First-principles data

According to HSE06 on r2SCAN geometries, an In atom (bonded to 6 O; 3.87 Å from the defect) at an O vacancy (charge 0; the missing O was bonded to 1 In, 1 Ga and 2 Zn; nearest metals In at 1.5 Å, Ga at 1.8 Å, Zn at 2.2 Å, Zn at 2.7 Å and Ga at 3.5 Å) in a-InGaZnO4 (cooling rate 3 K/ps) (remark: such values missed their lab check, which had only other elements; a learned potential made the glass; includes a lasting rearrangement of the glass) has a ¹¹⁵In NMR quadrupolar coupling parameter C_Q of -144 MHz.